magnesium zinc rhodium oxide (MgZnRhO4) (Imma, no. 74), (101)-oriented surface, outermost layer a half layer of Mg, subsurface Zn by r2SCAN -> surface energy 1.29 J m⁻²
LaAgOS (P4/nmm, no. 129), (101)-oriented surface, outermost layer S, subsurface AgO by r2SCAN -> surface energy 0.87 J m⁻²